Crystal & Symmetry & System & Functional & Result \\
\hline
Na$_2$HSI & P2$_1$/m, monoclinic & phosphorus at the sulfur position, 1 out of 8 & GAM & total spin moment per cell 1.002 μ_B \\
Fe7Al4Ge6 & Im-3m & Hg substituting for Al, 1 in 8 & PBEsol & density of states N(E) averaged over approximately E$_F$ ± 0.4 eV 0.607 states/eV per atom; spin polarization near E$_F$ -60.18 %; total spin moment per cell 17.72 μ_B; maximum site-projected spin moment 1.699 μ_B \\